HSE06 gives the (010) surface of YSc2PtGa3Ge2 (Amm2) (11.9 Å film) a work function Φ of 3.55 eV.
HSE06 predicts that a (001) thin film of Pd<sub>8</sub>PtSn<sub>2</sub> (≈12-Å-thick layer, indices in the ordered crystal's lattice basis) has a work function Φ of 4.83 eV.
PBEsol predicts that the Fe<sub>5</sub>NiPdPt<sub>3</sub>(110) surface (P4mm, No. 99) (film thickness 7.5 Å) has a work function Φ of 4.96 eV.
r2SCAN predicts that the (001) surface of HfTiN2 (I41/amd) (8.7 Å film) has a work function Φ of 2.14 eV.
HSE06 predicts that the La<sub>2</sub>PdRh<sub>2</sub>(100) surface (P4/mbm, No. 127) (film thickness 7.4 Å) has a work function Φ of 2.61 eV.
LDA gives the AgCu<sub>2</sub>Ni(100) surface (I4/mmm, No. 139) (film thickness 3.7 Å) (remark: doubtful) a work function Φ of 4.88 eV.
HISS predicts that the (010) surface of Cu3AsTe4 (Pmn21) (14.3 Å film) has a work function Φ of 5.76 eV.
HSE12s predicts that the (110) surface of Au2AgZn (P4/mmm) (8.3 Å film) has a work function Φ of 4.48 eV.
PBEsol gives the B<sub>2</sub>Ta<sub>3</sub>(101) surface (P4/mbm, No. 127) (film thickness 8.7 Å) a work function Φ of 4.02 eV.
r2SCAN predicts that the Pt<sub>4</sub>Rh<sub>4</sub>W(001) surface (I4/mmm, No. 139) (film thickness 7.8 Å) has a work function Φ of 5.14 eV.
PBEsol predicts that the Co<sub>2</sub>Fe<sub>4</sub>Mn<sub>3</sub>Ni(110) surface (Pmmm, No. 47) (film thickness 6.0 Å) (remark: doubtful) has a work function Φ of 5.11 eV.
r2SCAN gives the Al<sub>2</sub>Ni<sub>2</sub>Zn(0001) surface (P-3m1, No. 164) (film thickness 9.7 Å) a work function Φ of 4.39 eV.
optPBE-vdW predicts that the Co<sub>4</sub>Pd(10-11) surface (R-3m, No. 166) (film thickness 4.4 Å) has a work function Φ of 4.84 eV.
HISS gives a (001) thin film of CoRh<sub>2</sub>Te<sub>4</sub> (≈12-Å-thick layer, indices in the ordered crystal's lattice basis) (remark: doubtful: this k-mesh is coarse for a metal) a work function Φ of 4.81 eV.
r2SCAN predicts that the Ca<sub>2</sub>LaNi(110) surface (P4mm, No. 99) (film thickness 10.0 Å) has a work function Φ of 2.82 eV.
HISS predicts that the Pd<sub>5</sub>Sn(010) surface (Cmmm, No. 65) (film thickness 11.4 Å) has a work function Φ of 4.83 eV.
SOGGA gives a two-dimensional structure of F<sub>6</sub>HgTl (P-1, No. 2) (layer count 2) a work function Φ of 8.75 eV.
r2SCAN gives the AlC<sub>2</sub>PV<sub>4</sub>(11-20) surface (P-6m2, No. 187) (film thickness 4.4 Å) a work function Φ of 4.39 eV.
rMS-RPBEl predicts that the (110) surface of MgYPdAu (F-43m) (11.9 Å film) has a work function Φ of 3.21 eV.
PBEsol gives a (001) thin film of In<sub>2</sub>LaPd (approximately 11 Å thick, with Sn on the outermost In sites) a work function Φ of 4.18 eV.
r2SCAN gives the (10-10) surface of ZrTiN2 (P-3m1) (9.0 Å film) a work function Φ of 3.76 eV.
r2SCAN predicts that the AuCuSi(110) surface (F-43m, No. 216) (film thickness 10.1 Å) has a work function Φ of 4.72 eV.
HSE12s predicts that a (110) film of Sc4RhGa3 (about 9 Å thick, with Al for the outermost Ga) has a work function Φ of 3.89 eV.
HISS predicts that the GaHf<sub>5</sub>Mn<sub>4</sub>(110) surface (P4/mmm, No. 123) (film thickness 6.7 Å) has a work function Φ of 4.26 eV.
r2SCAN gives a (100) thin film of BCPdY (around 9 Å in thickness, indices relative to the ordered structure's axes, outermost Pd exchanged for Cu) a work function Φ of 3.36 eV.
r2SCAN gives the (100) surface of WTiSi2 (Pmn21) (4.0 Å film) a work function Φ of 4.57 eV.
r2SCAN predicts that the CrRu<sub>2</sub>(10-10) surface (P6<sub>3</sub>/mmc, No. 194) (film thickness 7.1 Å) (remark: doubtful) has a work function Φ of 4.27 eV.
v2-sregTM gives the InTi<sub>3</sub>(110) surface (Fm-3m, No. 225) (film thickness 9.3 Å) (remark: doubtful: the cells may differ in a second way, such as a distortion that only some of them made, so their differences needn't come from the stated change) a work function Φ of 3.91 eV.
BEEF-vdW predicts that the Ga<sub>3</sub>Ti<sub>2</sub>(110) surface (P4/m, No. 83) (film thickness 8.8 Å) has a work function Φ of 3.90 eV.
WC gives the Ge<sub>2</sub>Ru<sub>3</sub>Sc<sub>3</sub>Si(10-10) surface (P-62m, No. 189) (film thickness 12.0 Å) a work function Φ of 3.69 eV.
r2SCAN predicts that a (100) thin film of Pd<sub>2</sub>SnTi (~8 Å thick ({110} of the parent tetragonal lattice)) has a work function Φ of 4.47 eV.
TASK predicts that the Ge<sub>2</sub>NbSc<sub>2</sub>Ti(001) surface (P-4m2, No. 115) (film thickness 22.0 Å) has a work function Φ of 2.05 eV.